Within PBEsol, a sheet of Sn<sub>2</sub>SbPCl<sub>2</sub> (cell parameters taken from Sn<sub>2</sub>AsPCl<sub>2</sub>) (remark: doubtful) is found to have a VBM depth below vacuum of 4.72 eV.